First-principles data

## RuIr [P-3m1]
PET-OMAD-S (machine-learned potential) results
elastic tensor component C44: 154.7 GPa
VRH Poisson's ratio: 0.268
longitudinal sound velocity v_l (polycrystalline): 5.812 km/s
isotropic aggregate V_S: 3.273 km/s
Debye temperature from elastic constants: 453.5 K

## K2ClF [P4/mmm, #123]
LAK results
remark: doubtful: it includes the strain energy of another functional's geometry
ΔE_mix vs. Fm-3m KCl and Fm-3m KF: 127.2 meV/atom

## fluorite-type PtGa2 [Fm-3m], +2% biaxial strain in the (110) plane, other dimensions held
DFT-PBEsol results
e-ph coupling constant: 0.722
electron mean free path at 300 K: 6.792 nm

## Na2PdH2 [I4/mmm, #139]
DFT-PBEsol results
intrinsic resistivity at 300 K: 18 μΩ-cm